scalar-relativistic r2SCAN run on isolated neutral Nb–Ru atom pair, lowest electronic state found, spin-unrestricted finished: spin-squared expectation value ⟨S²⟩ at 1.3 Å = 0.76, spin-squared expectation value ⟨S²⟩ at 1.4 Å = 0.77, spin-squared expectation value ⟨S²⟩ at 1.5 Å = 0.76, spin-squared expectation value ⟨S²⟩ at 1.6 Å = 0.99, spin-squared expectation value ⟨S²⟩ at 1.8 Å = 0.87, spin-squared expectation value ⟨S²⟩ at 2 Å = 1.24